Calculated properties

With PET-OMat-S (machine-learned potential), we obtain for Cr2NiPt5 (I4/mmm) a stiffness matrix element C44 of 127.0 GPa, a Poisson's ratio (Voigt–Reuss–Hill average) of 0.275, a polycrystalline longitudinal elastic wave velocity vl of 4.451 km/s, an aggregate shear-wave velocity VS of 2.478 km/s and an elastic-constant Debye temperature TD of 338.0 K.
With PET-OMat-S (machine-learned potential), we obtain for Li₂GaMnSe₄ (P2/m, No. 10) a lowest optical-branch frequency at the BZ center (negative for an imaginary mode) of 29.86 cm⁻¹.
With PBEsol+DMFT, we obtain for CoFe3Ni4 (P4/mmm) (+3% shear strain between [100] and [001]) a maximum dynamically screened moment of a d shell in the paramagnetic state of 2.104 μ_B and a largest instantaneous d-shell magnetic moment of 2.527 μ_B.
Calculations on SrSbO3 (C2/m) with revM06 yield a median optical transition energy of 9.750 eV.